GLLB-SC gives beta-gallium mononitride (+1.6% [110] uniaxial strain) a theoretical band gap of 2.9 eV. Experiment gives unstrained GaN (cubic, F-43m) a band gap of 3.3 eV.

LDA (VWN) gives CaAt2 [P-3m1] (+3% biaxial strain in the (0001) plane, other dimensions held) a hole effective mass (harmonic mean over directions) of 0.638 m_0.

EAM (force field) predicts that FeCu2Au [No. 166] (remark: without LO-TO splitting) has a highest Γ-point phonon frequency of 246 cm⁻¹.

PBEsol+DMFT predicts that L12 Ni3Sn ((001) biaxial strain, ε_∥ = +1%, ε_⊥ = 0) has a largest paramagnetic-state d-shell local moment at long times of 0.103 μ_B, a largest equal-time local magnetic moment of any d shell of 0.993 μ_B and an effective mass enhancement of 1.645.